Calculated properties

gaseous Ir(CH2CHCHCH2)Cp | ωB97M-V//PBE0-D3(BJ) | 2S+1 of the ground state: 1
RuO2 adsorbed on Ru(10-11) | r2SCAN+rVV10//rev-vdW-DF2 (remark: the same calculation in rev-vdW-DF2 missed its lab check on binding energies) | harmonic Gibbs free energy of adsorption at 10 Pa and 200 °C: -5.38 eV | harmonic Gibbs free energy of adsorption at 10 Pa and 300 °C: -5.10 eV | harmonic Gibbs free energy of adsorption at 10 Pa and 400 °C: -4.82 eV
breakup of surface-bound SiBr3Cl into surface-bound SiBr2Cl and Br fragments on (021)-oriented, Si-terminated C49 TiSi2 (crystal axes chosen so that a < c < b) | RPBE//rev-vdW-DF2 (remark: DFT didn't follow the whole path) | ETS relative to the gas-phase reactant: 1.11 eV
gas-phase dissociative electron attachment e⁻ + MoO2(Me-amd) → MoO2⁻ + Me-amd, Me-amd: N,N'-dimethylacetamidinato | ωB97M-V//ωB97X-D3(BJ) (remark: not checked against measurements) | Eth (thermochemical, 0 K): 3.00 eV
atomic Si adsorbed on Si-terminated tetragonal MoSi2(112) precovered with 7.3 Si per nm², A = 1.24 nm² | r2SCAN+rVV10//rev-vdW-DF2 (remark: the same calculation in rev-vdW-DF2 missed its lab check on clean surfaces; the surface itself rearranges; the layer rearranges into a lower form than its reference; the search may have missed a lower arrangement of the layer) | ΔE_form (ref. SiH4(g) and H2(g)): 0.32 eV | adsorption energy difference from the bare surface (positive if weaker): 0.40 eV
InGaZnO4 (amorphous, quench rate = 3 K/ps), O atom (bonded to 1 In, 1 Ga and 1 Zn; 3.00 Å from the defect) at an O vacancy (charge +2; the missing O was bonded to 2 In and 1 Ga; nearest metals In at 2.5 Å, In at 2.6 Å, Ga at 2.6 Å, Ga at 3.2 Å and Zn at 3.2 Å) | LAK on r2SCAN geometries (remark: such values missed their lab check; a learned potential made the glass) | C_Q (e²qQ/h) of ¹⁷O: 5.89 MHz
SiOC(CH3)(CHC(CH3)(O)) on Rh(111) | optB88-vdW//rev-vdW-DF2 (remark: the same calculation in rev-vdW-DF2 missed its lab check) | E_form using CH4, H2O, SiH4 and H2 gases as references: 2.34 eV
TS for the abstraction MoF5 + CH3 → MoF4 + CH3F in the gas phase, reaction in the triplet state | ωB97X-D3(BJ) | r(Mo–F) for the bond being broken: 1.92 Å | Mayer bond order for the Mo-F bond being cleaved: 0.69 | forming C–F bond length: 2.13 Å | Mayer bond order between the bond-forming C and F atoms: 0.15
amorphous SiO2 with 4.1 OH/nm², band of the Si-C stretch of CH3 bonded to Si (mixed with the motion of the slab's own bonds; one mode per cell) at the reacting site after the step O-H* + SiMe3Cl → O-SiMe3* + HCl, simulation cell of 1.5 nm² | DFT-PBEsol (remark: not checked against measurements; one small patch, and a learned potential made the glass; the product may have lower forms; less sure, as it couples to atoms that were held) | per-cell infrared absorption intensity for light polarized normal to the surface: 13 km/mol
(2×1)-reconstructed Si(100) surface with each dimer atom capped by one H, Cl atom (in BCl2; bonded to B; one of 2 alike) of the adsorbed product of the step Si-H* + BCl3 → Si-BCl2* + HCl, coverage = 0.85/nm2 | PBEsol ΔSCF on r2SCAN+rVV10 geometries (remark: not checked against measurements; the product may have lower forms) | Cl 2p3/2 core-level shift with respect to B-bound Cl in gaseous BCl3: -2.22 eV
neutral aqueous hydrolysis of SiH3-H at the Si–H bond, direct reaction in pure water with 3 more waters included explicitly, no intermediate adduct | PBE0-D3(BJ)/SMD//B3LYP-D4 (remark: this method missed its lab check) | free energy of the pre-reaction complex with respect to the isolated reactants at 25 °C: 15.6 kJ mol⁻¹ | free energy barrier measured from the isolated reactants at 25 °C for forming Si–O and breaking Si–H with 4 H transfers: 117.8 kJ mol⁻¹ | G_rel of the product complex (25 °C, reference: infinitely separated reactants): -35.6 kJ mol⁻¹
t-ZrO2 (space group P42/nmc) co-doped with 3.12% Al and 3.12% Gd on cation sites plus 1.56% compensating V_O per O site, fully relaxed, single Zr30AlGdO63 SQS | DFT-PBEsol (remark: not checked against measurements; 4f levels left out) | calculated energy band gap (counting any defect levels): 3.92 eV
the asymmetric 40.5° grain boundary (5 -14 3)/(-5 -13 6) (Σ23) in fcc Ir | r2SCAN + Landauer transport (remark: this method missed its lab check) | Sharvin-corrected specific resistance: 0.678 fΩ m² | R̄ (incident from (5 -14 3) grain): 58.3 % | R̄ (incident from (-5 -13 6) grain): 57.6 % | Landauer G/A: 0.8550 ×10¹⁵ S/m²
diamond (carbon), substitutional N dopant (NC), most favourable atomic arrangement for each defect charge | DFT-HSE06 | Fermi level above EV at which the stable charge state changes between 0 and -1, for a hydrostatic volume change of -1.5%: 4.652 eV | Fermi level above EV at which the stable charge state changes between 0 and -1, for a hydrostatic volume change of +1.5%: 4.577 eV | charge transition level ε(0/-1) relative to the VBM at -2% biaxial strain in the (001) plane, most favorable defect orientation: 4.542 eV | charge transition level ε(0/-1) relative to the VBM at +2% biaxial strain in the (001) plane, most favorable defect orientation: 4.258 eV | defect level E(0/-1) − Ev in the most stable orientation, uniaxially stressed along [110] to -1% strain: 4.547 eV | defect level E(0/-1) − Ev in the most stable orientation, uniaxially stressed along [110] to +1% strain: 4.490 eV
boron–thallium neutral-atom pair in isolation, lowest electronic state found, classical scattering, repulsive part of the potential, vs. center-of-mass energy | scalar-relativistic ωB97M-V (remark: not checked against measurements) | diffusion cross-section Q⁽¹⁾ at E = 100 eV: 2.81 Å² | diffusion cross-section Q⁽¹⁾ at E = 300 eV: 1.63 Å² | diffusion cross-section Q⁽¹⁾ at E = 1000 eV: 0.787 Å² | diffusion cross-section Q⁽¹⁾ at E = 3000 eV: 0.354 Å²
wurtzite-type AlN with In substituting 16.7% of the cations in c-axis-oriented columns, no applied stress, Al40In8N48 supercell, polarity inversion in 48 f.u. via the lowest-energy unconstrained route found | DFT-PBEsol (remark: not checked against measurements) | ferroelectric switching energy barrier: 95.4 meV per formula unit
(110) facet of CoSi2, Co/Si-terminated, with adsorbed CH3, A = 1.21 nm² | RPBE//rev-vdW-DF2 (remark: not checked against measurements) | mean adsorption energy per adsorbate at 0.8 per nm² (negative values mean binding): -1.82 eV | mean adsorption energy per adsorbate at 3.3 per nm² (negative values mean binding): -1.68 eV | mean adsorption energy per adsorbate at 4.9 per nm² (negative values mean binding): -1.66 eV | mean adsorption energy per adsorbate at 6.6 per nm² (negative values mean binding): -1.56 eV | mean adsorption energy per adsorbate at 8.2 per nm² (negative values mean binding): -1.44 eV | mean adsorption energy per adsorbate at 9.9 per nm² (negative values mean binding): -1.32 eV
organosilicate glass (SiCOH) with one methyl group to each Si (modelled as Si22C22O33H66), one HF molecule, at one cell's bottleneck, centred 1.89 Å from the nearest atom of the undisturbed glass, closest contact H to H 2.02 Å | transition-state theory on r2SCAN+rVV10 (remark: not checked against measurements; the glass is a bond-switching model; a lower path may be missing; the top is approximate, as no saddle converged; uncertain by an order of magnitude or more; a real film may be far more permeable) | cell-specific log10 permeability (mol/(m s Pa), dilute gas, T = 200 °C): -11.8 | cell-specific log10 permeability (mol/(m s Pa), dilute gas, T = 400 °C): -12.2
xenon–tantalum neutral-atom pair in isolation, spin treatment: unrestricted, state: lowest found | scalar-relativistic r2SCAN | ⟨S²⟩ at 1.5 Å: 3.77 | ⟨S²⟩ at 1.6 Å: 3.77 | ⟨S²⟩ at 1.8 Å: 8.76 | ⟨S²⟩ at 2 Å: 8.76 | ⟨S²⟩ at 2.2 Å: 8.76 | ⟨S²⟩ at 2.4 Å: 8.76
C in place of N at the 180° domain wall on (11-20) in wurtzite AlN, the armchair inversion boundary, charge -1, one defect per 107 Å² of wall, wall moving held flat | HSE06 on r2SCAN+rVV10 geometries (remark: not checked against measurements) | energy barrier for moving the defect-free domain wall over the same wall area: 2.017 eV
Ir adatom on free-standing O-doped 1H-MoTe2 monolayer (one upper-face Te replaced by O) | RPBE on r2SCAN+rVV10 geometries (remark: the same calculation in r2SCAN+rVV10 missed its lab check) | depth of the deepest binding site below the free-atom energy (positive if bound): 3.88 eV | energy of the lowest-energy site referenced to the adatom on the pristine sheet: -1.16 eV
the gas-phase ligand exchange TiI4 + Al(C2H5)3 → Ti(C2H5)I3 + Al(C2H5)2I | ωB97M-V//ωB97X-D3(BJ) (remark: not checked against measurements) | enthalpy of reaction at 298 K: -34.4 kJ mol⁻¹ | ΔrG(100 °C, 1 bar): -45.2 kJ mol⁻¹ | ΔrG(200 °C, 1 bar): -48.6 kJ mol⁻¹ | ΔrG(300 °C, 1 bar): -52.2 kJ mol⁻¹ | ΔrG(400 °C, 1 bar): -55.9 kJ mol⁻¹
D024 HfPd3 in P63/mmc, r2SCAN structure | r2SCAN with spin–orbit coupling | G/A (ballistic) across (0001): 0.245 ×10¹⁵ S/m² | G/A (ballistic) across (10-10): 0.175 ×10¹⁵ S/m² | G/A (ballistic) across (11-20): 0.172 ×10¹⁵ S/m² | G/A (ballistic) across (10-11): 0.185 ×10¹⁵ S/m²
iron–rubidium neutral-atom pair in isolation, spin treatment: unrestricted, state: lowest found | scalar-relativistic r2SCAN | ⟨S²⟩ at 2 Å: 3.88 | ⟨S²⟩ at 2.2 Å: 3.89 | ⟨S²⟩ at 2.4 Å: 3.92 | ⟨S²⟩ at 2.6 Å: 3.97
pseudomorphic Mo film on Os(0001) | r2SCAN+rVV10 | algebraically smaller principal coherency strain vs the film's own bcc (110) (tensile positive, compressive negative): -13.1 % | most tensile principal misfit strain, measured from its own bcc (110) (compression negative): 6.4 % | misfit strain εm, fcc (111) reference at equal volume per atom (tensile positive): -2.5 %
ScNiSn in P-62m, r2SCAN structure | LAK + Boltzmann transport with a constant relaxation time (remark: the same calculation in r2SCAN missed its lab check on Hall coefficients for a constant mean free path; so anisotropic that a polycrystal's value can lie far from the mean; numerically unsure, as it hardly conducts in one direction) | ordinary RH (B ∥ a, B → 0, 295 K): 3.67 ×10⁻¹⁰ m³/C | low-field ordinary RH (295 K, H ∥ c): 14.7 ×10⁻¹⁰ m³/C | orientationally averaged weak-field ordinary Hall coefficient at 295 K: 7.34 ×10⁻¹⁰ m³/C
glassy In2O3, O atom (bonded to 4 In; 2.67 Å from the defect) at an O vacancy (charge 0; the missing O was bonded to 4 In; nearest metals In at 1.6 Å, In at 2.1 Å, In at 2.1 Å and In at 2.7 Å) | HSE06 on r2SCAN geometries (remark: such values missed their lab check; a learned potential made the glass; it may ionize in a larger cell) | C_Q (e²qQ/h) of ¹⁷O: 3.03 MHz
amorphous In-Ga oxide (In:Ga = 1:2), O atom (bonded to 3 Ga at 1.91 to 1.93 Å), defect-free, quenched sample 2 | HSE06 on r2SCAN geometries (remark: such values missed their lab check; a learned potential made the glass) | C_Q (e²qQ/h) of ¹⁷O: 5.81 MHz
native oxide of Co metal (wurtzite CoO(0001) model, 5.7 bridging OH groups per nm²), reaction Mo(NMe2)4 → Mo(NMe2)3* + NMe2* (with further changes of bonds; Mo(NMe2)4 = tetrakis(dimethylamido)molybdenum), at a gas pressure of 10 Pa, in a 1.40 nm² simulation cell | transition-state theory on r2SCAN+rVV10 (remark: this method missed its lab check on sticking probabilities; an electron probably moves on adsorption; includes a rearrangement of the surface; other bonds change too; the product can fall back, so it assumes a further step that takes 1 s; with estimated vibrations) | log10 of the net rate per site in s⁻¹ at 150 °C, ignoring competing reactions: 3.4 | log10 of the net rate per site in s⁻¹ at 250 °C, ignoring competing reactions: 2.7 | log10 of the net rate per site in s⁻¹ at 350 °C, ignoring competing reactions: 0.6 | log10 of the net rate per site in s⁻¹ at 450 °C, ignoring competing reactions: -1.9
In2Ca2SrGe in Cmcm, structure optimized with r2SCAN, axes chosen so that c > b > a | HSE06 + Boltzmann transport with a constant relaxation time (remark: the same calculation in r2SCAN missed its lab check on Hall coefficients for a constant mean free path; so anisotropic that a polycrystal's value can lie far from the mean) | ordinary RH (B ∥ a, B → 0, 295 K): 19.1 ×10⁻¹⁰ m³/C | ordinary RH at 295 K (H ∥ b, low-field limit, negative if electron-like): -4.19 ×10⁻¹⁰ m³/C | low-field ordinary RH (295 K, H ∥ c): -10.8 ×10⁻¹⁰ m³/C | orientationally averaged weak-field ordinary Hall coefficient at 295 K: 1.36 ×10⁻¹⁰ m³/C
second intermediate in the aqueous cleavage of the Si-N bond of Si(NHSiH3)2F-NHSiH3 (a cluster model of silicon nitride) by two HF, 3 further explicit waters, etchant at 1 mol/L, its parts already together, associative path; at this point: adduct | ωB97M-V/SMD//B3LYP-D4 | Si-N Wiberg bond order (bond to the leaving group): 0.51 | IAO-derived charge of the silicon center: 1.83 e | leaving N atom charge (IAO): -0.94 e
perovskite BaTiO3 with 7 Ti replaced by Zr in a supercell of 8 formula units, single stress-free SQS cell, P1 | r2SCAN+rVV10 (remark: not checked against measurements; its symmetry isn't settled) | oxygen character of the valence-band-edge states: 0.99 | fraction of Ti character at the bottom of the conduction band: 0.64 | fraction of Zr character at the bottom of the conduction band: 0.28 | fraction of O character at the bottom of the conduction band: 0.06